| Compound | Space group | Case | Theory | Result |
|---|---|---|---|---|
| Ni₃Ti₄ | P6/mmm, no. 191 | - | EAM (force field) | lowest optical phonon at the zone centre (negative if imaginary) 105.3 cm⁻¹ |
| AgPd₂As | Fm3̄m, no. 225 | - | DFT-HSE06 | lowest optical phonon at the zone centre (negative if imaginary) 96.78 cm⁻¹ |
| Li₈Cr | I4/mmm, no. 139 | on the lattice of CrAu8 | DFT-r2SCAN | lowest optical phonon at the zone centre (negative if imaginary) 145.7 cm⁻¹ |
| Zn₂Be₃SeTe₄ | R3m, no. 160 | -2.25% uniaxial strain along [11-20], other dimensions held | DFT-PBEsol | lowest optical phonon at the zone centre (negative if imaginary) 36.56 cm⁻¹ |
| Ge₃SeTe₂ | P3m1, no. 156 | -1.2% biaxial strain in the (0001) plane | DFT-r2SCAN | lowest optical phonon at the zone centre (negative if imaginary) 46.51 cm⁻¹ |
| AlIn₃Sb₃As | Pmm2, no. 25 | - | DFT-r2SCAN | lowest optical phonon at the zone centre (negative if imaginary) 36.89 cm⁻¹ |
| ZnNi₂TiLa | I4̄m2, no. 119 | - | SevenNet-l3i5 (machine-learned potential) | lowest optical phonon at the zone centre (negative if imaginary) 85.14 cm⁻¹ |
| Ti₃La₆O₂ | I4/mmm, no. 139 | - | MACE-MPA-0 (machine-learned potential) | lowest optical phonon at the zone centre (negative if imaginary) 22.14 cm⁻¹ |
| AlZr₂ | I4/mcm, no. 140 | - | DFT-HSE06 | lowest optical phonon at the zone centre (negative if imaginary) 107.7 cm⁻¹ |
| Al₂GaP₃ | I4̄m2, no. 119 | +1% biaxial strain in the (001) plane | DFT-r2SCAN | lowest optical phonon at the zone centre (negative if imaginary) 113.5 cm⁻¹; mean lattice thermal conductivity at 300 K 45.19 W/(m K); lattice thermal conductivity across the c axis at 300 K 51.70 W/(m K); mean lattice thermal conductivity at 300 K with a single isotope of each element 46.28 W/(m K) |
| ZrTiV2Si2 | P4mm | on the lattice of ZrTiTa2Si2 | DFT-r2SCAN | lowest optical phonon at the zone centre (negative if imaginary) 129.5 cm⁻¹ |
| AuCs₃Br₂ | I4/mmm, no. 139 | - | PET-MAD-S 1.6+D3(BJ) (machine-learned potential) | lowest optical phonon at the zone centre (negative if imaginary) 17.96 cm⁻¹ |